Computed values

orthorhombic Pd$_3$Te$_2$ (Cmcm, orthorhombic), structure optimized with r2SCAN, axes chosen so that b > c > a | r2SCAN + SOC + Boltzmann transport with a constant relaxation time (remark: the same calculation in r2SCAN missed its lab check on Hall coefficients for a constant mean free path; a component's sign depends on the scattering that is assumed; so anisotropic that a polycrystal's value can lie far from the mean) | ordinary Hall effect (OHE) coefficient in a weak a-axis magnetic field at 295 K (negative for electrons): 1.11 ×10⁻¹⁰ m³/C | ordinary low-field Hall coefficient R$_H$ for B ∥ b at 295 K (negative for electrons): -0.640 ×10⁻¹⁰ m³/C | 295 K low-field ordinary Hall coefficient (B along c, electrons negative, holes positive): 1.69 ×10⁻¹⁰ m³/C | direction-averaged ordinary low-field Hall coefficient R$_H$ at 295 K (negative for electrons): 0.721 ×10⁻¹⁰ m³/C
SrHgPb (P63mc), r2SCAN structure | PBEsol + Boltzmann transport with a constant relaxation time (remark: the same calculation in r2SCAN missed its lab check on Hall coefficients for a constant mean free path) | ordinary Hall effect (OHE) coefficient in a weak a-axis magnetic field at 295 K (negative for electrons): -36.1 ×10⁻¹⁰ m³/C | 295 K low-field ordinary Hall coefficient (B along c, electrons negative, holes positive): -38.6 ×10⁻¹⁰ m³/C | direction-averaged ordinary low-field Hall coefficient R$_H$ at 295 K (negative for electrons): -36.9 ×10⁻¹⁰ m³/C
orthorhombic NiSi (Pnma, orthorhombic), r²SCAN geometry, b < a < c setting | LAK + Boltzmann transport with a constant mean free path (remark: the same calculation in r2SCAN missed its lab check) | ordinary Hall effect (OHE) coefficient in a weak a-axis magnetic field at 295 K (negative for electrons): 0.820 ×10⁻¹⁰ m³/C | ordinary low-field Hall coefficient R$_H$ for B ∥ b at 295 K (negative for electrons): -3.86 ×10⁻¹⁰ m³/C | 295 K low-field ordinary Hall coefficient (B along c, electrons negative, holes positive): 0.396 ×10⁻¹⁰ m³/C | direction-averaged ordinary low-field Hall coefficient R$_H$ at 295 K (negative for electrons): -0.880 ×10⁻¹⁰ m³/C
tetragonal ZrNi$_4$P$_2$ (P4$_2$/mnm, tetragonal), r2SCAN-relaxed structure | PBEsol + Boltzmann transport with a constant mean free path (remark: the same calculation in r2SCAN missed its lab check) | ordinary Hall effect (OHE) coefficient in a weak a-axis magnetic field at 295 K (negative for electrons): 0.715 ×10⁻¹⁰ m³/C | 295 K low-field ordinary Hall coefficient (B along c, electrons negative, holes positive): -0.027 ×10⁻¹⁰ m³/C | direction-averaged ordinary low-field Hall coefficient R$_H$ at 295 K (negative for electrons): 0.468 ×10⁻¹⁰ m³/C